First-principles data

Compound & Space group & Functional & Computed band gap [eV] \\
\hline
Mg2Pd8P (magnesium palladium phosphide) & P4/mmm, no. 123 & r²SCAN & 0.0 \\
Nb3Mn4Al intermetallic & P4/mmm, no. 123 & r²SCAN & 0.0 \\